Calculated properties

* hafnium tantalum fluoride (HfTaF₆) [Fm3̄m]: HSE06 hybrid DFT (remark: doubtful: a missing or small moment may come from starting with too little spin, or none) theoretical band gap 0.0 eV
* Y4Ti4Ga3Ge [I4mm], on the lattice of Y4Ti4Si3Ge: DFT (PBEsol) average distance from each atom to its closest neighbor 2.783 angstrom, Ga-site bond length averaged over the 9 nearest neighbours 2.850 angstrom
* zinc blende ZnO, +3% uniaxial strain along [001]: r2SCAN meta-GGA energy difference ΔE with respect to the unstrained lattice 2.116 meV/atom, uniaxial stress (+ tensile, − compressive) 1.877 GPa
* Na2Ag2Cl3Br [P4/mmm]: vdW-DF-cx mean atomic volume 22 A^3/atom
* Ag₂Al₂TeSe₃ [C2]: DFT-LDA mean atomic volume 25 A^3/atom
* PbWO5 [Cm], on the lattice of SnWO5: HSE06 hybrid DFT theoretical band gap 2.6 eV
* potassium iridium sulfide (KIrS₂) [P3̄m1]: DFT (PBEsol) lowest zone-centre optic mode frequency (negative when imaginary) 98.76 cm^-1, isotropic average of the lattice thermal conductivity tensor at 300 K 18.54 W/m-K, lattice thermal conductivity perpendicular to the c axis at 300 K 25.98 W/m-K, κL,c(300 K) 3.676 W/m-K, orientation-averaged phonon thermal conductivity at 300 K for isotopically pure material 19.09 W/m-K, average high-frequency dielectric constant 8.851
* Li₂RaSiS₄ [I4̄2m]: DFT (PBEsol) mean atomic volume 22 A^3/atom
* ScZrSi₂P₂ [P4mm]: PET-MAD-S 1.6 (machine-learned potential) single-crystal elastic constant C44 22.22 GPa, Poisson's ratio νH in the Hill approximation 0.303, polycrystalline longitudinal sound velocity 6.464 km/s, transverse elastic wave velocity in the polycrystal 3.439 km/s, elastic Debye temperature θD 442.3 K
* Mg₃Zn₂S₃Se₂ [R3m], at 2 GPa: DFT (PBEsol) (remark: without LO-TO splitting) top zone-centre optical mode 394 cm^-1
* Cd₂MgSeTe₂ [Imm2]: r2SCAN meta-GGA orientationally averaged effective hole mass (harmonic average) 0.312 m_0, GH 14.76 GPa, VRH-averaged elastic modulus E 39.73 GPa, Poisson's ratio νH in the Hill approximation 0.346, polycrystalline longitudinal sound velocity 3.538 km/s
* Nb-Ru-Ir-Co compound NbRuIrCo [Pmmm], at 1.5 GPa: HISS (remark: without LO-TO splitting) top zone-centre optical mode 247 cm^-1
* rubidium potassium silver arsenide (RbKAgAs) [P2₁/m]: N12 ΔEf -0.2 eV/atom
* indium gallium aluminum nitride (InGaAlN₃) [Cmc2₁]: PBE0 theoretical band gap 3.3 eV
* Ti-W compound Ti₂W₃ [R3̄m], +2% biaxial strain in the (0001) plane: r2SCAN meta-GGA out-of-plane strain normal to (0001) -2.089 %
* lutetium cobalt hydride (LuCoH₆) [R3̄m], +2.25% biaxial strain in the (0001) plane: DD-RSH-CAM theoretical Eg^dir 3.709 eV